β-Ga2O3(100) slab in vacuum (6 cation layers, bulk space group C2/m), Miller indices w.r.t. a = 12.2, b = 3.0, c = 5.8 Å, 2 by 1 supercell, clean, 1 V_O and 2 Zn_Ga per 35 Å², subsurface dopants (cation layer 2)
functional: one-shot HSE06 on r2SCAN+rVV10 orbitals and geometries
remark: not checked against measurements
solution energy (taking up wurtzite ZnO and giving off β-Ga2O3): 0.778 eV per Zn

4H-silicon carbide [P6_3mc, #186], Al–F defect pair (Al_Si–F_i), at the h site of Si, total magnetic moment 1 μ_B for q = -1 and 0 μ_B for q = -2
functional: r2SCAN meta-GGA
remark: one charge is never the lowest (negative U); the pair isn't bound at some charges; the carrier changes its orbital on the way; from an extrapolated curve; such barriers missed their lab check, and real ones can be far lower
Marcus capture barrier (electron capture at charge -1): 0.34 eV
Marcus capture barrier (hole capture at charge -2): 0.00 eV

capacitor at V = 0 (film: wurtzite Al0.67Sc0.33N (0001), both electrodes: TiN (111) with Ti termination), 8 cation planes thick, ordered alloy with zigzag chains of the rarer cation, rock-salt TiN strained to fit the film, abrupt single-domain model, polarized from bottom to top, with one N vacancy in the layer of cation plane 6 from the bottom, one per 55 Å², neutral cell, planes counted from the interface that the polarization points away from
functional: r2SCAN+rVV10
remark: not checked against measurements; the electrode is strained by up to 5.6%
density of states at the Fermi level in cation plane 7: 0.0042 per eV per cation
density of states at the Fermi level in cation plane 8: 0.015 per eV per cation

cubic diamond (carbon), B–C defect pair (B_C–C_i), q = 0, S = 1/2, approximate Cs symmetry
functional: PBEsol on HSE06 geometries
net spin on all the B atoms: 0.01 electrons
net spin on all the C atoms: 0.99 electrons

Ge4Se3S [P-1], H on S's site, an ordered alloy
functional: G₀W₀@r2SCAN + r2SCAN+rVV10 relaxation energies
remark: not converged with the cell's size; not checked against measurements
transition level above valence band (+1/-1): 0.90 eV

adsorbate-free Ti(0001) surface, ordered monolayer of the phosphonic acid C8H19O3P (R-PO(OH)2 → RPO3H* + ½ H2, R = octyl)
functional: rev-vdW-DF2
remark: not checked against measurements; r2SCAN+rVV10's magnetism here may be an artefact; a small difference, which magnifies errors; at one density or more, a packing with broken molecules is lower, so the layer may not last; at one density or more, without spin, though the layer may be magnetic; at one density or more, a packing that reacted further is lower, so the layer may not last
reaction energy per added molecule (on going from 3.37 to 3.85 per nm², negative if favourable): -3.8 eV

bare Al(111) slab, N atom (bonded to 2 C and Si) of intact adsorbed SiMe2(NMe2)2, surface coverage 0.91 nm⁻²
functional: r2SCAN ΔSCF on r2SCAN+rVV10 geometries
remark: not checked against measurements; the hole is probably overscreened in this small cell; a charge-transfer final state, so the main line may lie higher
core-level N 1s binding-energy shift (relative to N bonded to 2 C and Si in gaseous SiMe2(NMe2)2, after adding the adsorbate-free surface's work function): 0.71 eV
final-state (screening) part of the N 1s shift (relative to N bonded to 2 C and Si in gaseous SiMe2(NMe2)2, after adding the adsorbate-free surface's work function): -0.98 eV

amorphous In-Ga-O with In:Ga = 3:1, O atom (bonded to 2 In and 1 Ga; 3.26 Å from the defect) at an O vacancy (charge +2; the missing O was bonded to 2 In and 1 Ga; nearest metals Ga at 2.1 Å, In at 2.5 Å, In at 2.7 Å, In at 3.1 Å and In at 3.2 Å)
functional: LAK on r2SCAN geometries
remark: such values missed their lab check; a learned potential made the glass
quadrupole coupling C_Q of ¹⁷O: 4.63 MHz

layered hexagonal GaN co-doped with 16.7 cat% Li and 16.7 cat% Nb, held flat, stress-free, Ga32Li8Nb8N48 SQS supercell, one configuration
functional: HSE06 on r2SCAN+rVV10 geometries
remark: not checked against measurements
highest filled level relative to the wurtzite phase's (aligned at the anions): 0.13 eV
lowest empty level relative to the wurtzite phase's (aligned at the anions): -0.43 eV

hydroxylated m-HfO2(-111) (2.3 terminal OH and 2.3 μ-OH per nm²), band of the bend of OH bonded to two Hf (the higher in wavenumber of 2 such; one mode per cell) at the reacting site before the step O-H* + Ru(EtCp)(dmpd) → O-Ru(EtCp)* + Hdmpd (dmpd = 2,4-dimethylpentadienyl), computational cell 1.3 nm² in area
functional: r2SCAN+rVV10
remark: such values missed their lab check in r2SCAN+rVV10
harmonic wavenumber: 1089 cm-1
harmonic wavenumber with D in place of H: 790 cm-1

missing O atom near the interface of amorphous Hf0.5Zr0.5O2 with amorphous SiO2, 1.9 Å into the amorphous Hf0.5Zr0.5O2 from interface 1, total charge +1, reaction: H in the O vacancy → the vacancy + H on a nearby anion
functional: HISS
remark: one path at one site in one model; not checked against measurements
forward barrier: 3.05 eV

w-aluminum nitride, Hf–N defect pair (Hf_Al–N_i), charge +1, spin 1/2, about C1 symmetry, nucleus: N with 1 N at 1.34 Å, 1 Al at 1.80 Å and 1 Hf at 2.05 Å, part of the defect and with the most spin
functional: HSE06 hybrid DFT
net p spin on the atom (in its PAW sphere): 0.373 electrons

amorphous Ga-Zn-O with Ga:Zn = 1:1, O atom (bonded to 3 Zn; to 1 Ga and 2 Zn without the defect; 1.54 Å from the defect) at interstitial H (charge -1; as a hydroxyl; nearest metals Zn at 2.2 Å, Zn at 2.3 Å, Zn at 2.4 Å, Zn at 2.5 Å and Zn at 2.8 Å)
functional: r2SCAN meta-GGA
remark: not checked against measurements; a learned potential made the glass; metals trap two of the electrons; includes a lasting rearrangement of the glass; without the cell's charged background, about 0.2 eV higher per unit of positive charge; with the core hole its sign may differ
initial-state O 1s binding-energy shift (relative to its element's mean in the defect-free film): -0.25 eV
initial-state O 1s binding-energy shift (relative to the same atom without the defect): 0.24 eV

amorphous InGaZnO_x (In/Ga/Zn molar ratio 10/1/1), O atom (neighbours Ga at 1.88 Å (which has 4 O), In at 2.05 Å (5 O), In at 2.14 Å (3 O); 2.66 Å from the defect) at an O vacancy with one H 2.3 Å away (charge -1; as H on metal; the missing O was bonded to 3 In; the metals nearest to the vacant site are In at 1.5 Å, In at 1.9 Å, In at 2.3 Å, In at 3.1 Å and In at 3.5 Å)
functional: r2SCAN ΔSCF
remark: not checked against measurements; a learned potential made the glass; it may ionize in a larger cell; metals trap two of the electrons, and in HSE06 such forms are almost never as stable as charge +1; without the cell's charged background, about 0.2 eV higher per unit of positive charge
core-level O 1s binding-energy shift (relative to its element's mean in the defect-free film): 0.56 eV

reaction (CH3)2NNH2* → N(CH3)2* + NH2* on Ru(0001) precovered with 1.3 cod per nm², 1.59 nm² cell, cod: 1,5-cyclooctadiene
functional: optB88-vdW//rev-vdW-DF2
remark: the same calculation in rev-vdW-DF2 missed its lab check on clean surfaces' barriers; any barrier to entering the layer is left out
energy of the transition state relative to the gas-phase reactant: -1.23 eV

amorphous In-Zn-O with In:Zn = 1:1, O atom (bonded to 1 In and 2 Zn; 3.64 Å from the defect) at an O vacancy holding one H (charge +1; as H on metal; the missing O was bonded to 1 In and 2 Zn; nearest metals Zn at 1.7 Å, Zn at 1.9 Å, In at 2.2 Å, Zn at 3.3 Å and Zn at 3.5 Å)
functional: r2SCAN meta-GGA
remark: such values missed their lab check; a learned potential made the glass
quadrupole coupling C_Q of ¹⁷O: 4.66 MHz
field-gradient asymmetry η: 0.20

the gas-phase ligand exchange In(CH3)3 + SnCl4 → In(CH3)2Cl + Sn(CH3)Cl3
functional: ωB97M-V//ωB97X-D3(BJ)
Eckart tunneling factor at the highest transition state (100 °C): 1
Eckart tunneling factor at the highest transition state (200 °C): 1
Eckart tunneling factor at the highest transition state (300 °C): 1
Eckart tunneling factor at the highest transition state (400 °C): 1

wet-etch step in which aqueous NH2O⁻ breaks the Si-H bond of the silicon model cluster Si(SiH3)2(OH)-H, plus 3 explicit H2O, etchant conc. 1 M, proceeding associatively
functional: LC-ωPBE-D3(BJ)/SMD//B3LYP-D4
remark: this method missed its lab check
Gibbs energy barrier at 25 °C (largest rise from the reactants or any minimum reached first): 56.2 kJ/mol
log10 of the Eyring rate per bond in s⁻¹ (25 °C, 1 mol/L of etchant): 2.9

amorphous In-Ga-O with In:Ga = 1:5, O atom (bonded to 3 Ga; 3.36 Å from the defect) at interstitial H (charge +1; as a hydroxyl; nearest metals Ga at 2.3 Å, Ga at 2.6 Å, Ga at 2.8 Å, Ga at 2.8 Å and Ga at 2.8 Å)
functional: r2SCAN meta-GGA
remark: such values missed their lab check; a learned potential made the glass; the sign means little, as η is near 1
quadrupole coupling C_Q of ¹⁷O: 3.52 MHz
field-gradient asymmetry η: 0.97

Cl added to a regular C-C bond near the SiO2/4H-SiC polar-face interface (model 4), 4H-SiC(0001) Si-face/SiO2, interface no. 1, 1.1 Å on the semiconductor side
functional: TASK
remark: one site in one model; a metastable level in HSE06; the passivant doesn't stay bonded at the defect; the defect moves or rebonds away from this site; its depth differs with its charge; the same calculation in HSE06 missed its lab check
transition level above valence band of 4H-SiC (0/-1): 0.75 eV

amorphous In-Zn-O with In:Zn = 1:2, 48 Zn atoms, pristine structure from quench run 3
functional: r2SCAN meta-GGA
remark: not checked against measurements; a learned potential made the glass
mean initial-state Zn 1s binding-energy shift (of the 39 bonded to 4 O, relative to the mean of all): 0.03 eV
mean initial-state Zn 1s binding-energy shift (of the 8 bonded to 5 O, relative to the mean of all): -0.12 eV

diffusion of tungsten atoms along the Σ9 coincidence-site-lattice symmetric tilt boundary (221)[1-10] in fcc rhodium
functional: RPBE
remark: the same calculation in r2SCAN missed its lab check
segregation energy from its most stable site in bulk Rh (negative if bound): -0.15 eV

cubic calcium fluoride [Fm-3m, #225], La–H defect pair (La_Ca–H_i), q = 0, C_4v
functional: r2SCAN meta-GGA
bond length H-La (at the defect): 2.297 Å
net spin moment: 0 μB

monoclinic ZrO2 [P21/c], Ge on Zr's site next to Ge on Zr's site, charge +1, spin 1/2, about Ci symmetry, nucleus: Ge with 5 O at 1.82 to 1.96 Å, part of the defect, 1.85 Å from the atom with the most spin, mean of 2 alike
functional: HSE06 hybrid DFT
remark: the isotropic part lacks core polarization
principal ⁷³Ge hyperfine value (smallest in size): 11.7 MHz
principal ⁷³Ge hyperfine value (middle in size): 11.9 MHz
principal ⁷³Ge hyperfine value (largest in size): 12.6 MHz